| crystal | system | theory | remark | ¹⁷O NMR quadrupolar coupling parameter C_Q [MHz] |
|---|---|---|---|---|
| amorphous In2O3 | O atom (bonded to 4 In at 2.13 to 2.49 Å), defect-free, quenched sample 1 | HSE06 on r2SCAN geometries | such values missed their lab check; a learned potential made the glass | 3.64 |